GFN1-xTB (tight binding) run on Ga3AlO6 (Cm), -1.5% uniaxial strain along [001] finished: strain energy E_s = 1.440 meV/atom, uniaxial stress σ (positive in tension) = -2.774 GPa